Calculated properties

| formula | symmetry | case | method | remark | result |
|---|---|---|---|---|---|
| ordered Mg2Sn1.5Ge1.5O8 | P3m1 | neutral vacancy on the magnesium sublattice (V(Mg)) (site 1 of 4), 26-atom simulation cell, with respect to the elemental phases | SevenNet-l3i5+D3(BJ) (machine-learned potential) | - | formation energy 8.83 eV |
| NiCu2Al | I-4m2 | (100) slab, 3.6 Å slab | LDA | - | work function 4.51 eV |
| Mg2Cd5HgS8 | Fmm2 | - | PET-MAD-S 1.6 (machine-learned potential) | - | formation energy -0.96 eV per atom |
| TiRh8 | I4/mmm | (110) slab, 5.7 Å slab | r2SCAN | - | work function 4.72 eV |
| Pd3Tl2S2 | R-3m | neutral nitrogen at an interstitial site (N(i)), 28-atom simulation cell, with respect to the elemental phases | PBEsol | - | formation energy 2.36 eV |
| Zr15C10N2O3 | P-1 | far pair | HISS | doubtful: it includes the strain energy of another functional's geometry | interaction energy of the pair (negative for attraction) -0.034 eV |
| CrCo5 | Cm | (010) surface, 4.9 Å film | optB88-vdW | doubtful | net magnetic moment 1.10 μB per atom |
| Hf4VC5 | R-3m | neutral Hf vacancy (site 2 of 2), 30-atom cell, from the pure elements | r2SCAN+SOC | doubtful: it includes the strain energy of another functional's geometry | formation energy 8.38 eV |
| MoIr2Co | Cmcm | neutral vacancy on the cobalt sublattice (V(Co)), 32-atom simulation cell, with respect to the elemental phases | PET-OMat-S (machine-learned potential) | - | formation energy 2.13 eV |
| Rb2CaZn2S4 | C2/m | neutral vacancy on the sulfur sublattice (V(S)) (3-fold site), 36 atoms per supercell | r2SCAN | - | mean outward shift of the defect site's first shell of neighbours -0.214 Å; largest shift of a host atom 0.367 Å |
| ε-indium(II) selenide | P-6m2 | substitutional chlorine on the selenium site (Cl(Se)) (site 1 of 2), 1 of 16 replaced | PBEsol+D3 | doubtful: the moment doesn't fit the electron count, so bands are partly filled on this k-mesh | net spin moment of the cell 0.556 μB; largest spin moment on one atom 0.089 μB |
| rhombohedral Ba2BiTaO6 | - | substitutional selenium on the tantalum site (Se(Ta)), 1 of 4 replaced | HSE06 | doubtful | net spin moment of the cell 0.250 μB; largest spin moment on one atom 0.080 μB |
| Zr3InN2 | P6_3/mmc | neutral vacancy on the nitrogen sublattice (V(N)), 36 atoms per supercell | r2SCAN+D3(BJ)-ATM | - | density of states within about 0.4 eV of the Fermi level 0.460 states/eV per atom |
| Cd5B3O9F | Cm | neutral vacancy on the oxygen sublattice (V(O)) (site 1 of 5), 36-atom simulation cell, with respect to the elemental phases | PBEsol | - | formation energy 4.30 eV |
| KVCl6 | F-43m | - | SCAN+rVV10 | doubtful | hole mass (harmonic mean over directions) 1.959 m_e |
| B3Si | Imma | Rh substituting for Si (site 1 of 2), 1 in 8 | AM05 | doubtful: the moment doesn't fit the electron count, so bands are partly filled on this k-mesh | net spin moment of the cell 0.542 μB; largest spin moment on one atom 0.204 μB |